{"formula": "non-crystalline InGaZnO4 formed by cooling at 270 kelvin per picosecond", "case": "In atom (neighbours O at 2.16, 2.17, 2.18, 2.18 and 2.24 Å; nearest metal Ga at 2.87 Å; 2.14 Å from the defect) at an O vacancy (charge +1; the missing O was bonded to 3 In and 1 Ga; nearest metals In at 1.5 Å, In at 2.1 Å, In at 2.4 Å, Ga at 2.8 Å and In at 3.6 Å)", "xc": "HSE06 on r2SCAN geometries", "remark": "not checked against measurements; a learned potential made the glass; this method's Ga and In couplings were 30 to 70% too small in two measured radicals; the isotropic part lacks core polarization; this form is never the stable one in HSE06", "¹¹⁵In isotropic hyperfine coupling constant [MHz]": 2098, "¹¹⁵In A-tensor principal value (smallest by absolute value) [MHz]": 2025, "A_mid(¹¹⁵In) (hyperfine principal value of intermediate magnitude) [MHz]": 2035, "largest-magnitude principal value of the ¹¹⁵In hyperfine tensor [MHz]": 2234}
{"formula": "amorphous In-Ga-Zn oxide (In:Ga:Zn = 2:1:1)", "case": "In atom (neighbours O at 2.13, 2.13, 2.17, 2.17 and 2.21 Å; nearest metal Ga at 3.00 Å; 2.38 Å from the defect) at an O vacancy (charge +1; the missing O was bonded to 2 In and 2 Zn; nearest metals Zn at 1.9 Å, Zn at 2.0 Å, In at 2.4 Å, In at 2.5 Å and Ga at 3.3 Å)", "xc": "HSE06 on r2SCAN geometries", "remark": "not checked against measurements; a learned potential made the glass; it may ionize in a larger cell; this method's Ga and In couplings were 30 to 70% too small in two measured radicals; the isotropic part lacks core polarization; this form is never the stable one in HSE06", "¹¹⁵In isotropic hyperfine coupling constant [MHz]": 519, "¹¹⁵In A-tensor principal value (smallest by absolute value) [MHz]": 502, "A_mid(¹¹⁵In) (hyperfine principal value of intermediate magnitude) [MHz]": 504, "largest-magnitude principal value of the ¹¹⁵In hyperfine tensor [MHz]": 551}
{"formula": "non-crystalline In–Ga–Zn oxide with [In]:[Ga]:[Zn] = 4:2:3", "case": "In atom (neighbours O at 2.08, 2.12, 2.24, 2.26, 2.27 and 2.35 Å; nearest metal In at 2.89 Å; 5.55 Å from the defect) at an O vacancy holding one H (charge 0; as H on metal; the missing O was bonded to 2 In and 1 Zn; nearest metals In at 1.8 Å, Zn at 2.0 Å, In at 2.2 Å, In at 3.5 Å and Ga at 3.5 Å)", "xc": "HSE06 on r2SCAN geometries", "remark": "not checked against measurements; a learned potential made the glass; it may ionize in a larger cell; this method's Ga and In couplings were 30 to 70% too small in two measured radicals; the isotropic part lacks core polarization; this form is never the stable one in HSE06", "¹¹⁵In isotropic hyperfine coupling constant [MHz]": 51.3, "¹¹⁵In A-tensor principal value (smallest by absolute value) [MHz]": 48.8, "A_mid(¹¹⁵In) (hyperfine principal value of intermediate magnitude) [MHz]": 49.2, "largest-magnitude principal value of the ¹¹⁵In hyperfine tensor [MHz]": 55.8}
{"formula": "non-crystalline In–Ga–Zn oxide with [In]:[Ga]:[Zn] = 1:1:2", "case": "In atom (neighbours O at 2.07, 2.13, 2.14, 2.18 and 2.21 Å; nearest metal In at 3.05 Å; 4.52 Å from the defect) at an O vacancy (charge +1; the missing O was bonded to 2 In and 2 Zn; nearest metals Zn at 2.0 Å, In at 2.1 Å, In at 2.3 Å, Zn at 2.4 Å and In at 3.2 Å)", "xc": "LAK on r2SCAN geometries", "remark": "not checked against measurements; a learned potential made the glass; the isotropic part lacks core polarization; this form is never the stable one in HSE06", "¹¹⁵In isotropic hyperfine coupling constant [MHz]": 88.0, "¹¹⁵In A-tensor principal value (smallest by absolute value) [MHz]": 86.0, "A_mid(¹¹⁵In) (hyperfine principal value of intermediate magnitude) [MHz]": 86.0, "largest-magnitude principal value of the ¹¹⁵In hyperfine tensor [MHz]": 92.0}